Simulation summary

| compound | space group | case | functional | remark | a_iso(²⁷Al) [MHz] | b(²⁷Al) = (A_∥ − A_iso)/2 [MHz] |
|---|---|---|---|---|---|---|
| wurtzite AlN | P63mc | Si on Al's site next to a vacancy of Al, charge -1, spin 1/2, about C1 symmetry, nucleus: Al with 4 N at 1.86 to 1.89 Å, 1.88 Å from the atom with the most spin | HSE06 | the isotropic part lacks core polarization | -25.9 | 1.35 |